First-principles data

Crystal  Symmetry  System  measured  Method  Remark  Result
monoclinic GaTeS  No. 14  -  -  PBEsol  -  reflectance at 589 nm 37.92 %; refractive index at 589 nm 2.574; extinction coefficient at 589 nm 1.952; refractive index at 193 nm 1.702; extinction coefficient at 193 nm 2.372
hexagonal NiCoRe6  No. 187  on the lattice of Cu6CoNi  -  r2SCAN  -  reflectance at 589 nm 70.04 %; refractive index at 589 nm 3.782; extinction coefficient at 589 nm 5.256; refractive index at 193 nm 1.732; extinction coefficient at 193 nm 3.302
rhombohedral SnAu5  No. 155  +3% shear strain between [0001] and [1-100]  -  PBEsol  -  reflectance at 589 nm 69.37 %; refractive index at 589 nm 1.786; extinction coefficient at 589 nm 3.945; refractive index at 193 nm 1.587; extinction coefficient at 193 nm 1.743
CuSn2Zn3O6  P4mm  -  -  SG4  -  reflectance at 589 nm 21.59 %; refractive index at 589 nm 2.660; extinction coefficient at 589 nm 0.415; refractive index at 193 nm 1.817; extinction coefficient at 193 nm 1.289
orthorhombic GaBSbAs  No. 25  -  -  r2SCAN  -  reflectance at 589 nm 37.53 %; refractive index at 589 nm 4.113; extinction coefficient at 589 nm 0.439; refractive index at 193 nm 1.261; extinction coefficient at 193 nm 2.781
tetragonal Rb2TeO2F4  No. 87  -0.75% uniaxial strain along [100]  -  PBEsol  -  reflectance at 589 nm 5.599 %; refractive index at 589 nm 1.620; extinction coefficient at 589 nm 0.000; refractive index at 193 nm 1.516; extinction coefficient at 193 nm 0.159
K2BaPtO4  I-4m2  -  -  BEEF-vdW  -  reflectance at 589 nm 8.699 %; refractive index at 589 nm 1.637; extinction coefficient at 589 nm 0.467; refractive index at 193 nm 2.176; extinction coefficient at 193 nm 1.479
cubic Zn7CaO12  No. 204  -  -  PBEsol  -  reflectance at 589 nm 63.29 %; refractive index at 589 nm 0.902; extinction coefficient at 589 nm 2.492; refractive index at 193 nm 1.782; extinction coefficient at 193 nm 0.375
BaAg2As2  I4/mmm  +1.6% uniaxial strain along [001], other dimensions held  -  PBEsol  -  reflectance at 589 nm 38.47 %; refractive index at 589 nm 2.682; extinction coefficient at 589 nm 1.970; refractive index at 193 nm 1.367; extinction coefficient at 193 nm 1.856
tetragonal ordered Ba1.5Sr0.5NiSbO6  No. 115  -  -  PBEsol  -  reflectance at 589 nm 30.88 %; refractive index at 589 nm 1.292; extinction coefficient at 589 nm 1.491; refractive index at 193 nm 2.312; extinction coefficient at 193 nm 0.368
TiAl2  Cmmm  +6.75% shear strain between [001] and [010]  -  r2SCAN  -  reflectance at 589 nm 55.90 %; refractive index at 589 nm 3.263; extinction coefficient at 589 nm 3.380; refractive index at 193 nm 1.449; extinction coefficient at 193 nm 3.104
B2 TiRu  Pm-3m  -1.5% uniaxial strain along [111]  -  TPSS  -  reflectance at 589 nm 60.59 %; refractive index at 589 nm 5.605; extinction coefficient at 589 nm 3.643; refractive index at 193 nm 0.845; extinction coefficient at 193 nm 2.796
tetragonal Pd5YTe  No. 123  -  -  revTPSS  -  reflectance at 589 nm 58.46 %; refractive index at 589 nm 3.079; extinction coefficient at 589 nm 3.607; refractive index at 193 nm 1.492; extinction coefficient at 193 nm 1.806
monoclinic AuAgS2  No. 12  +1.5% biaxial strain in the (010) plane  -  r2SCAN+D3(BJ)  -  reflectance at 589 nm 41.93 %; refractive index at 589 nm 2.998; extinction coefficient at 589 nm 2.160; refractive index at 193 nm 1.893; extinction coefficient at 193 nm 2.063
cubic Ni  No. 223  -  Ni (Fm-3m): refractive index = 1.79 (red light)  r2SCAN  -  reflectance at 589 nm 58.89 %; refractive index at 589 nm 2.723; extinction coefficient at 589 nm 3.554; refractive index at 193 nm 1.044; extinction coefficient at 193 nm 2.119
orthorhombic RuCa2O4  No. 64  at 8 GPa  -  r2SCAN  -  reflectance at 589 nm 13.32 %; refractive index at 589 nm 2.150; extinction coefficient at 589 nm 0.020; refractive index at 193 nm 2.277
AgAlO2  R3m  -  -  PBEsol  -  reflectance at 589 nm 15.21 %; refractive index at 589 nm 2.061; extinction coefficient at 589 nm 0.595; refractive index at 193 nm 1.752; extinction coefficient at 193 nm 0.956
hexagonal Rh6NdGe4  No. 187  -  -  SG4  -  reflectance at 589 nm 52.15 %; refractive index at 589 nm 3.467; extinction coefficient at 589 nm 3.004; refractive index at 193 nm 1.859; extinction coefficient at 193 nm 1.956
trigonal Al2NbV3N2  No. 156  -  -  PBEsol  -  reflectance at 589 nm 50.74 %; refractive index at 589 nm 4.189; extinction coefficient at 589 nm 2.663; refractive index at 193 nm 1.708; extinction coefficient at 193 nm 2.639
orthorhombic AgC4As3  No. 46  -  -  r2SCAN+D3(BJ)  -  reflectance at 589 nm 40.85 %; refractive index at 589 nm 3.035; extinction coefficient at 589 nm 2.060; refractive index at 193 nm 1.610; extinction coefficient at 193 nm 1.554
tetragonal ordered SnS0.5Te0.5  No. 123  -  -  SCAN+rVV10  -  reflectance at 589 nm 68.84 %; refractive index at 589 nm 4.038; extinction coefficient at 589 nm 5.144; refractive index at 193 nm 1.163; extinction coefficient at 193 nm 1.437
tetragonal TaCrSr2O6  No. 127  -  -  PBEsol  not the ground state  reflectance at 589 nm 20.68 %; refractive index at 589 nm 2.665; extinction coefficient at 589 nm 0.088; refractive index at 193 nm 1.755; extinction coefficient at 193 nm 1.254
tetragonal ScLaOTe2  No. 129  -  -  PBEsol  -  reflectance at 589 nm 38.91 %; refractive index at 589 nm 3.513; extinction coefficient at 589 nm 1.623; refractive index at 193 nm 1.811; extinction coefficient at 193 nm 1.895
Co3Pt2PdNi2  Pmmm  +2.4% uniaxial strain along [001], other dimensions held  -  r2SCAN  -  reflectance at 589 nm 68.80 %; refractive index at 589 nm 2.596; extinction coefficient at 589 nm 4.511; refractive index at 193 nm 1.200; extinction coefficient at 193 nm 1.623